Simulation summary

* α-cristobalite SiO₂(101) (4.9 single Si–OH per nm²) modified with HCl at 0.6 nm⁻², recoil ejection of SiCl from the surface, kick along the outward normal to the group SiCl as a whole, which has 3 Si-O bonds to the surface and whose Si lies 3.51 Å below the highest atom, 1.63 nm² cell at 0 K, one trajectory after a recoil of 41.5 eV: r2SCAN molecular dynamics SiCl center-of-mass kinetic energy along the surface normal at 4.82 fs 38.63 eV, SiCl center-of-mass kinetic energy along the surface normal at 9.72 fs 33.02 eV, SiCl center-of-mass kinetic energy along the surface normal at 14.73 fs 27.95 eV, SiCl center-of-mass kinetic energy along the surface normal at 20.75 fs 24.56 eV, SiCl center-of-mass kinetic energy along the surface normal at 26.05 fs 22.78 eV, SiCl center-of-mass kinetic energy along the surface normal at 32.43 fs 21.21 eV